Computed values

HSE06 predicts that orthorhombic BGaInP₃ (Imm2, no. 44) has a calculated band gap of 1.18 eV.

DD-RSH-CAM gives ScAl2N3 (I-4m2) (-1% uniaxial strain along [001]) a calculated band gap of 4.28 eV.